DFT results

hydrogen-passivated Si$_{0.5}$Ge$_{0.5}$(100)-(2×1) surface with a single H on every dimer atom, tetrakis(dimethylamido)hafnium adsorbed, cell footprint 1.22 nm²
functional: transition-state theory on rev-vdW-DF2//r2SCAN+rVV10
remark: not checked against measurements; one random arrangement of the alloy
log10 of the rate constant for non-dissociative desorption in s⁻¹ at 150 °C: 12.6

hydroxylated monoclinic ZrO2(-111), with 4.5 bridging OH per nm², carrying the product of Mo(CO)6 → Mo(CO)5* + CO, H2 adsorbed, cell footprint 1.33 nm²
functional: transition-state theory on HSE06-D3(BJ)//r2SCAN+rVV10
remark: not checked against measurements
log10 of the rate constant for non-dissociative desorption in s⁻¹ at 150 °C: 12.7
log10 of the rate constant for non-dissociative desorption in s⁻¹ at 250 °C: 13.0

clean (110) surface of tungsten, HfI4 adsorbed on a full inhibitor layer of ethanol (bound by EtOH → C2H5O* + ½ H2; 6.7 per nm²), less one molecule per cell,, cell footprint 1.48 nm²
functional: transition-state theory on r2SCAN+rVV10
remark: not checked against measurements; the reference layer relaxed to a lower form; with estimated vibrations
log10 of the rate constant for non-dissociative desorption in s⁻¹ at 150 °C: 12.4

amorphous SiO$_{2}$ with 4.1 OH/nm², MoO2Cl2 adsorbed on a full inhibitor layer of (diethylamino)trimethylsilane (bound by SiMe3(NEt2) + H* → SiC3H9* + C4H11N; 2.8 per nm²), less one molecule per cell,, cell footprint 1.45 nm²
functional: transition-state theory on HSE06-D3(BJ)//r2SCAN+rVV10
remark: not checked against measurements; one patch of a glass that a learned potential made; the slab has a lower form; with estimated vibrations
log10 of the rate constant for non-dissociative desorption in s⁻¹ at 250 °C: 11.3
log10 of the rate constant for non-dissociative desorption in s⁻¹ at 400 °C: 12.7

bare TiN(100), tricarbonyl(trimethylenemethane)ruthenium adsorbed on a full inhibitor layer of pivalic acid (bound by tBuCOOH → C5H9O2* + ½ H2; 3.9 per nm²), less one molecule per cell,, 1.78 nm² cell
functional: transition-state theory on optB88-vdW//r2SCAN+rVV10
remark: not checked against measurements; with estimated vibrations
log10 of the rate constant for non-dissociative desorption in s⁻¹ at 150 °C: 12.0

clean (0001) surface of ruthenium, (cyclopentadienyl)tris(dimethylamido)hafnium adsorbed on a full inhibitor layer of butanoic acid (bound by nPrCOOH → C4H7O2* + ½ H2; 6.3 per nm²), less one molecule per cell,, cell footprint 1.57 nm²
functional: transition-state theory on r2SCAN+rVV10
remark: not checked against measurements; with estimated vibrations
log10 of the rate constant for non-dissociative desorption in s⁻¹ at 150 °C: 12.5

clean (110) surface of molybdenum, trimethylindium adsorbed on a full inhibitor layer of butanethiol (bound by BuSH → C4H9S* + ½ H2; 5.9 per nm²), less one molecule per cell,, cell footprint 1.54 nm²
functional: transition-state theory on r2SCAN+rVV10
remark: not checked against measurements; with estimated vibrations
log10 of the rate constant for non-dissociative desorption in s⁻¹ at 150 °C: 12.8

Si(100)-(2×1) with H-Si-Si-H surface dimers (one H per dimer atom), TiBr4 adsorbed, cell footprint 1.18 nm²
functional: transition-state theory on optB88-vdW//r2SCAN+rVV10
remark: not checked against measurements
log10 of the rate constant for non-dissociative desorption in s⁻¹ at 150 °C: 11.7
log10 of the rate constant for non-dissociative desorption in s⁻¹ at 250 °C: 12.7